Computed values

r2SCAN gives Ni$_{2}$MnTa$_{6}$ [I4/mcm] a D$_{calc}$ of 14.80 g/cm³, an energy relative to the most stable decomposition products of 59 meV/atom, a crystal binding energy relative to isolated atoms of 6.84 eV atom⁻¹ and a density of states at the Fermi energy of 0.84 per eV per atom.
r2SCAN gives Nb2IrAl3 [P63/mmc] a D$_{calc}$ of 8.22 g/cm³, a crystal binding energy relative to isolated atoms of 5.83 eV atom⁻¹ and a density of states at the Fermi energy of 0.52 per eV per atom.
r²SCAN+rVV10 predicts that AuKO$_{2}$ [Pmmm] has a D$_{calc}$ of 7.24 g/cm³. As measured, it has a density of 7.06 g/cm³ (X-ray powder diffraction).
r²SCAN+rVV10 predicts that VSBr [P$\bar{3}$m1] has a D$_{calc}$ of 4.10 g/cm³ and a crystal binding energy relative to isolated atoms of 4.30 eV atom⁻¹.